{"formula": "rhombohedral Ba₂Pd₆GaAs", "sg": "R-3m", "case": "-1% [0001] uniaxial strain", "xc": "DFT (PBEsol)", "remark": "doubtful: the average over energy may be far from the value at the Fermi level itself, and can even change the other way", "density of states within about 0.2 eV of the Fermi level [states/eV per atom]": 0.315}
{"formula": "MgLaNi2Ga2", "sg": "P-3m1", "xc": "DFT (PBEsol)", "density of states within about 0.2 eV of the Fermi level [states/eV per atom]": 0.624}
{"formula": "monoclinic Au₂AgCu₂Zn₂", "sg": "C2/m", "xc": "DFT (PBEsol)", "density of states within about 0.2 eV of the Fermi level [states/eV per atom]": 0.284}
{"formula": "tetragonal PdNiSi", "sg": "P4/nmm", "xc": "vdW-DF2", "density of states within about 0.2 eV of the Fermi level [states/eV per atom]": 0.168, "shear modulus (Hill average) [GPa]": 52.72, "Young's modulus (Hill average) [GPa]": 140.1, "elastic constant C11 [GPa]": 177.1, "elastic constant C12 [GPa]": 108.8, "elastic constant C13 [GPa]": 103.4}
{"formula": "Ir4Fe", "sg": "R-3m", "xc": "DFT (PBEsol)", "remark": "doubtful: two programs disagree under PBEsol", "density of states within about 0.2 eV of the Fermi level [states/eV per atom]": 1.017, "largest spin moment on one atom [μB]": 2.386}
{"formula": "rhombohedral BaMgAgGa", "sg": "R3m", "xc": "r2SCAN meta-GGA", "density of states within about 0.2 eV of the Fermi level [states/eV per atom]": 0.599, "mean Fermi velocity [10⁵ m/s]": 3.620}
{"formula": "tetragonal Co₂OS", "sg": "I-42d", "xc": "r2SCAN meta-GGA", "remark": "not the ground state; doubtful", "density of states within about 0.2 eV of the Fermi level [states/eV per atom]": 1.033}
{"formula": "cubic Hf₃Pt", "sg": "Pm-3n", "xc": "SCAN", "density of states within about 0.2 eV of the Fermi level [states/eV per atom]": 1.073}
{"formula": "HfPdSb", "sg": "P-62m", "case": "-0.5% biaxial strain in the (0001) plane", "xc": "BLYP", "density of states within about 0.2 eV of the Fermi level [states/eV per atom]": 0.771}
{"formula": "orthorhombic SrRu₂Ga₅", "sg": "Immm", "case": "+3% [010]/[100] shear strain", "xc": "HSE06 hybrid DFT", "density of states within about 0.2 eV of the Fermi level [states/eV per atom]": 0.410, "energy relative to the unstrained cell [meV/atom]": 2.523, "shear stress [GPa]": 1.421}
{"formula": "tetragonal HfZrIr₂Co₂In₂", "sg": "P-4m2", "xc": "r2SCAN meta-GGA", "density of states within about 0.2 eV of the Fermi level [states/eV per atom]": 0.321, "spin polarisation near the Fermi level [%]": 74.67, "shear modulus (Hill average) [GPa]": 75.81, "Young's modulus (Hill average) [GPa]": 198.9, "elastic constant C11 [GPa]": 294.1, "elastic constant C12 [GPa]": 92.10}
{"formula": "VPdAu6", "sg": "C2/m", "xc": "r2SCAN meta-GGA", "density of states within about 0.2 eV of the Fermi level [states/eV per atom]": 0.464, "spin polarisation near the Fermi level [%]": 19.30, "largest spin moment on one atom [μB]": 2.409}
{"formula": "CdMnSi", "sg": "P4/nmm", "case": "on the lattice of MgMnSi", "xc": "PBEsol+SOC", "density of states within about 0.2 eV of the Fermi level [states/eV per atom]": 0.555, "largest spin moment on one atom [μB]": 1.995, "largest orbital moment on one atom, in size [μB]": 0.018}
{"formula": "hexagonal CaInSn", "sg": "P6₃/mmc", "case": "at p = 1 GPa", "xc": "PBEsol+D3(BJ)+SOC", "density of states within about 0.2 eV of the Fermi level [states/eV per atom]": 0.355}
{"formula": "tetragonal VCr₇", "sg": "P4/mmm", "xc": "r2SCAN meta-GGA", "density of states within about 0.2 eV of the Fermi level [states/eV per atom]": 0.506, "shear modulus (Hill average) [GPa]": 129.0, "Young's modulus (Hill average) [GPa]": 333.8, "elastic constant C11 [GPa]": 429.7, "elastic constant C12 [GPa]": 231.6, "elastic constant C13 [GPa]": 144.5}
{"formula": "cubic AlFe₂Si", "sg": "Fm-3m", "xc": "DFT (PBEsol)", "density of states within about 0.2 eV of the Fermi level [states/eV per atom]": 0.841, "mean Fermi velocity [10⁵ m/s]": 3.218}